DFT results

formula, space group, case, measured, functional, E_surf [J m⁻²]
Cu (110), -, 7.5 Å film, Cu (Fm-3m): mean surface energy = 1.65 J/m², PET-OMAD-S (machine-learned potential), 2.0
Sn2CGe, R3m, "(11-20) surface, 3.9 Å film", -, PET-OMat-S (machine-learned potential), 0.4